DFT results

| Crystal | Symmetry | Theory | Remark | V/N [Å³/atom] |
|---|---|---|---|---|
| VSnSSe₃ | Pm | rVV10 | - | 24 |
| CrMnAl₂ | P4mm | PET-OMat-S (machine-learned potential) | - | 13 |
| Zr₂CrTi₂Mn | Cmcm | HISS | doubtful: it relaxed to a cell whose proportions differ from the given one's by over 8% | 17 |
| Ag₄Hg₂Sn₂SOTe₆ | Cm | GGA-PBEsol | - | 29 |